Computed values

We ran r²SCAN on interstitial O in a-InGaZnO₄ cooled at a rate of 270 K ps⁻¹ (at a site where it rests at charge 0 as a peroxide ion, with O bonded to Zn at 1.91 Å, Ga at 2.05 Å, and O bonded to Ga at 1.98 Å, Zn at 1.99 Å) (remark: a learned potential made the glass; not checked against measurements, and a related check on crystals missed; a single hole may be bound too weakly; one site in one model) and found that its (−1/0) CTL below the CBM is 1.04 eV, its (−2/−1) CTL below the CBM is 0.71 eV, its (−1/0) CTL above the VBM is 0.28 eV and its (−2/−1) CTL above the VBM is 0.61 eV.